Computed values

| crystal | symmetry | system | theory | remark | density of states within about 0.2 eV of the Fermi energy [states/eV per atom] |
|---|---|---|---|---|---|
| tetragonal La5YAg4(110) | P4/mmm, tetragonal | film 5.3 angstroms in thickness | PBEsol | doubtful | 1.547 |